First-principles data

Lu₄Hf₃O₁₂ [P1̄, No. 2] by HSE06 with spin-orbit coupling => band gap with spin-orbit coupling in HSE06 6.12 eV, spin splitting at the valence edge in HSE06 0.000 meV, linear coefficient of the valence edge's spin splitting in HSE06 0.00 eV Å, share of Rashba's pattern in the valence edge's spins in HSE06 0.00 %, spin splitting at the conduction edge in HSE06 0.000 meV, linear coefficient of the conduction edge's spin splitting in HSE06 0.00 eV Å
ZnHfN₂ [P3m1, No. 156] by HSE06 with spin-orbit coupling => band gap with spin-orbit coupling in HSE06 3.31 eV, spin splitting at the valence edge in HSE06 0.000 meV, linear coefficient of the valence edge's spin splitting in HSE06 0.02 eV Å, share of Rashba's pattern in the valence edge's spins in HSE06 0.00 %, spin splitting at the conduction edge in HSE06 23 meV, valley splitting of the valence edge in HSE06 0.000 meV